Relaxed structures from a DFT study of O at the Σ3 (111)[1-10] symmetric tilt grain boundary in bcc Ta

They can include metastable forms and reference structures, such as a clean host or a free molecule. Learned potentials proposed many of the starting structures, and made any amorphous part.

A slab (OTa117), relaxed in r2SCAN with the first 15 atoms held:
118
Lattice="9.3474 0 0 4.6737 8.0951 0 0 0 40.89" pbc="T T F"
Ta 4.674 0.081 19.424
Ta 2.422 3.983 19.418
Ta 6.926 3.983 19.418
Ta 4.675 8.084 19.473
Ta 2.164 1.237 20.904
Ta 7.184 1.237 20.904
Ta 4.674 2.682 20.896
Ta 9.348 3.675 20.901
Ta 4.674 5.579 20.894
Ta 7.875 6.229 20.901
Ta 10.821 6.229 20.901
Ta 4.675 8.074 22.334
Ta 4.674 0.076 22.375
Ta 2.42 3.981 22.373
Ta 6.929 3.981 22.373
Ta 4.674 5.307 6.483
Ta 9.348 5.307 6.49
Ta 7.009 6.76 7.216
Ta 11.686 6.761 7.216
Ta 4.674 2.616 7.271
Ta 9.348 2.62 7.261
Ta 7.01 4.099 8.018
Ta 11.685 4.1 8.018
Ta 9.347 7.944 8.065
Ta 4.674 7.951 8.066
Ta 2.338 1.347 8.827
Ta 7.009 1.347 8.827
Ta 4.674 5.33 9.091
Ta 9.347 5.332 9.099
Ta 4.674 2.65 9.928
Ta 9.348 2.653 9.92
Ta 7.011 6.735 9.987
Ta 11.684 6.736 9.987
Ta 2.333 4 10.902
Ta 7.014 4 10.902
Ta 4.674 8.085 10.88
Ta 9.347 8.076 10.905
Ta 2.33 1.311 11.829
Ta 7.017 1.311 11.829
Ta 4.674 5.392 11.871
Ta 9.348 5.386 11.89
Ta 4.674 2.673 12.768
Ta 9.348 2.684 12.774
Ta 7.02 6.729 12.823
Ta 11.675 6.729 12.823
Ta 4.674 8.081 13.708
Ta 2.329 4.031 13.752
Ta 7.018 4.031 13.752
Ta 9.348 8.07 13.76
Ta 2.327 1.33 14.699
Ta 7.021 1.33 14.699
Ta 4.674 5.386 14.714
Ta 9.347 5.376 14.825
Ta 4.674 2.676 15.589
Ta 9.348 2.659 15.663
Ta 6.997 6.742 15.667
Ta 11.698 6.742 15.667
Ta 7.049 4.051 16.594
Ta 11.646 4.051 16.594
Ta 9.348 8.034 16.609
Ta 4.674 8.079 16.6
Ta 2.366 1.349 17.575
Ta 6.982 1.349 17.575
Ta 4.674 5.347 17.575
Ta 9.348 5.382 18.205
Ta 4.674 2.681 18.31
Ta 9.348 2.558 18.444
Ta 6.9 6.794 18.449
Ta 11.796 6.794 18.449
Ta 9.348 2.549 23.355
Ta 6.899 6.788 23.355
Ta 11.796 6.788 23.357
Ta 4.675 2.677 23.487
Ta 9.347 5.375 23.602
Ta 2.366 1.343 24.22
Ta 6.982 1.345 24.221
Ta 4.676 5.34 24.221
Ta 11.649 4.044 25.191
Ta 7.056 4.051 25.191
Ta 9.346 8.035 25.192
Ta 4.671 8.072 25.206
Ta 9.347 2.655 26.141
Ta 6.993 6.734 26.14
Ta 11.695 6.73 26.137
Ta 4.683 2.681 26.2
Ta 9.345 5.372 26.967
Ta 2.328 1.321 27.099
Ta 7.027 1.319 27.115
Ta 4.676 5.391 27.113
Ta 7.036 4.039 28.046
Ta 11.664 4.032 28.03
Ta 9.345 8.05 28.032
Ta 4.67 8.069 28.114
Ta 9.353 2.65 29.003
Ta 4.69 2.682 28.974
Ta 6.991 6.74 29.004
Ta 11.674 6.716 28.991
Ta 2.329 1.318 29.948
Ta 9.321 5.356 29.901
Ta 7.053 1.287 29.99
Ta 4.663 5.425 29.987
Ta 2.343 3.989 30.815
Ta 9.325 8.09 30.817
Ta 6.987 4.007 30.853
Ta 4.671 8.067 31.191
Ta 4.699 2.686 31.745
Ta 11.458 6.586 31.84
Ta 9.35 2.721 31.875
Ta 7.056 6.694 31.875
Ta 2.409 1.363 32.746
Ta 9.273 5.325 32.748
Ta 7.033 1.206 32.826
Ta 4.584 5.444 32.824
O 13.01 7.484 32.91
Ta 4.629 0.016 33.489
Ta 2.357 3.955 33.487
Ta 6.978 4.001 33.517
Ta 4.776 2.721 34.354
